First-principles data

Q: What does r²SCAN give for the Ia-3 phase of In2O3 with yttrium incorporated at 3.12% of its indium sites (9.5×10²⁰ dopants per cm³) (periodic supercell, dopant charge state q = 0, site next to 6 O, undoped r2SCAN cell parameters, site point group 2, SOC not included) (remark: not checked against measurements; another form is close in energy, and other methods may prefer it)?
A: The impurity scattering potential for electrons (rms matrix element times cell volume) at q = 0.62 Å⁻¹ and 1.21 eV from the conduction band edge is 49 eV Å³.

Q: What does LAK on r2SCAN geometries give for Sn-substituted 4H-SiC (P63mc, 2.08% of Si atoms replaced, dopant density 1.0×10²¹ cm⁻³) (uncharged dopants in a regular array, each on a hexagonal site next to 4 carbon atoms, r2SCAN lattice as before doping, 3m symmetry at the dopant, SOC ignored) (remark: not checked against measurements; another form is close in energy, and other methods may prefer it)?
A: The impurity scattering potential for electrons (rms matrix element times cell volume) at q = 1.18 Å⁻¹ and 0.00 eV from the conduction band edge is 16 eV Å³.

Task: estimate the r²SCAN result for heavily carbon-doped germanium (Fd-3m, 3.12% of sites substituted, 1.4×10²¹ cm⁻³) (periodically repeated neutral dopants, lattice constants fixed at the undoped r2SCAN values, no SOC, L-point conduction band edge) (remark: not checked against measurements; the doped cell is a semimetal).
Answer: impurity scattering potential for electrons (rms matrix element times cell volume) at q = 1.11 Å⁻¹ and 0.03 eV from the conduction band edge 73 eV Å³

Q: What does r²SCAN give for the Ia-3 phase of In2O3 with aluminum incorporated at 1.56% of its indium sites (4.8×10²⁰ dopants per cm³) (periodic supercell, dopant charge state q = 0, site next to 6 O, undoped r2SCAN cell parameters, site point group -3, SOC not included) (remark: not checked against measurements; another form is close in energy, and other methods may prefer it)?
A: The impurity scattering potential for electrons (rms matrix element times cell volume) at q = 0.54 Å⁻¹ and 0.99 eV from the conduction band edge is 37 eV Å³.

Q: What does r²SCAN give for ZnO (P63mc) with Mg on 1.39% of the Zn sites (5.9×10²⁰ cm⁻³) (periodic array of neutral dopants, at the undoped r2SCAN lattice, no spin-orbit coupling) (remark: not checked against measurements)?
A: The impurity scattering potential for electrons (rms matrix element times cell volume) at q = 0.40 Å⁻¹ and 0.54 eV from the conduction band edge is 27 eV Å³.

Task: estimate the TASK on r2SCAN geometries result for Ge-doped Si (Fd-3m, 9.2×10²⁰ cm⁻³, 1.85 at.% substitutional Ge) (without spin-orbit coupling, periodic arrangement of neutral dopant atoms, undoped bulk r2SCAN cell dimensions) (remark: not checked against measurements).
Answer: impurity scattering potential for electrons (rms matrix element times cell volume) at q = 1.09 Å⁻¹ and 0.14 eV from the conduction band edge 12 eV Å³

Task: estimate the LAK on r2SCAN geometries result for 4H-SiC (P63mc) with P on 2.78% of the Si sites (1.3×10²¹ cm⁻³) (periodic array of neutral dopants, site beside 4 C (quasi-cubic), at the undoped r2SCAN lattice, site symmetry 3m, no spin-orbit coupling) (remark: not checked against measurements; another form is close in energy, and other methods may prefer it).
Answer: impurity scattering potential for electrons (rms matrix element times cell volume) at q = 0.79 Å⁻¹ and 0.40 eV from the conduction band edge 25 eV Å³

Task: estimate the TASK on r2SCAN geometries result for 3C-SiC (F-43m) containing 3.0×10²¹ cm⁻³ of substitutional P_C (6.25% of the C sublattice) (without spin-orbit coupling, periodic arrangement of neutral dopant atoms, undoped bulk r2SCAN cell dimensions) (remark: not checked against measurements).
Answer: impurity scattering potential for electrons (rms matrix element times cell volume) at q = 1.44 Å⁻¹ and 0.00 eV from the conduction band edge 73 eV Å³

Task: estimate the HSE06 on r2SCAN geometries result for heavily bismuth-doped germanium (Fd-3m, 3.12% of sites substituted, 1.4×10²¹ cm⁻³) (periodically repeated neutral dopants, lattice constants fixed at the undoped r2SCAN values, no SOC, L-point conduction band edge) (remark: not checked against measurements).
Answer: impurity scattering potential for electrons (rms matrix element times cell volume) at q = 1.11 Å⁻¹ and 0.03 eV from the conduction band edge 50 eV Å³

Q: What does HSE06 on r2SCAN geometries give for SnO2 (P42/mnm) with Si on 6.25% of the Sn sites (1.7×10²¹ cm⁻³) (periodic array of neutral dopants, at the undoped r2SCAN lattice, no spin-orbit coupling) (remark: not checked against measurements)?
A: The impurity scattering potential for electrons (rms matrix element times cell volume) at q = 0.82 Å⁻¹ and 1.90 eV from the conduction band edge is 43 eV Å³.

Task: estimate the LAK on r2SCAN geometries result for InGaZnO4 (R3m) with Hf on 25% of the Ga sites (3.1×10²¹ cm⁻³) (crystal with Ga and Zn in separate layers, periodic array of neutral dopants, at the undoped r2SCAN lattice, no spin-orbit coupling) (remark: not checked against measurements).
Answer: impurity scattering potential for electrons (rms matrix element times cell volume) at q = 1.12 Å⁻¹ and 2.69 eV from the conduction band edge 55 eV Å³

Q: What does LAK on r2SCAN geometries give for H-doped InGaZnO4 (R3m, 1.56% of O sites, 7.7×10²⁰ cm⁻³) (crystal with Ga and Zn in separate layers, periodic array of neutral dopants, site beside 1 Ga and 3 Zn, at the undoped r2SCAN lattice, no spin-orbit coupling) (remark: not checked against measurements)?
A: The impurity scattering potential for electrons (rms matrix element times cell volume) at q = 0.60 Å⁻¹ and 1.09 eV from the conduction band edge is 110 eV Å³.

Task: estimate the r²SCAN result for the 4H polytype of SiC (P6₃mc) in which antimony occupies 0.781% of the silicon sites (3.8×10²⁰ dopants per cm³) (uncharged dopants in a regular array, each on a hexagonal site next to 4 carbon atoms, r2SCAN lattice as before doping, 3m symmetry at the dopant, SOC ignored) (remark: not checked against measurements; another form is close in energy, and other methods may prefer it).
Answer: impurity scattering potential for electrons (rms matrix element times cell volume) at q = 1.18 Å⁻¹ and 0.00 eV from the conduction band edge 6 eV Å³

Q: What does TASK on r2SCAN geometries give for Sn-substituted SiGe (F-43m, Ge-site dopant fraction 6.25%, dopant concentration 1.5×10²¹ cm⁻³) (ordered alloy, periodically repeated neutral dopants, lattice constants fixed at the undoped r2SCAN values, no SOC) (remark: not checked against measurements)?
A: The impurity scattering potential for electrons (rms matrix element times cell volume) at q = 1.13 Å⁻¹ and 0.07 eV from the conduction band edge is 23 eV Å³.

Task: estimate the TASK on r2SCAN geometries result for the P42/mnm phase of SnO2 in which hydrogen substitutes for 1.04% of the oxygen atoms (5.7×10²⁰ dopants per cm³) (without spin-orbit coupling, periodic arrangement of neutral dopant atoms, undoped bulk r2SCAN cell dimensions) (remark: not checked against measurements).
Answer: impurity scattering potential for electrons (rms matrix element times cell volume) at q = 0.57 Å⁻¹ and 1.07 eV from the conduction band edge 220 eV Å³

Task: estimate the TASK on r2SCAN geometries result for P-4m2 Si3Ge with 2.5×10²⁰ Sb atoms/cm³ occupying 2.08% of the Ge positions (ordered alloy, periodically repeated neutral dopants, lattice constants fixed at the undoped r2SCAN values, no SOC) (remark: not checked against measurements).
Answer: impurity scattering potential for electrons (rms matrix element times cell volume) at q = 0.38 Å⁻¹ and 0.18 eV from the conduction band edge 25 eV Å³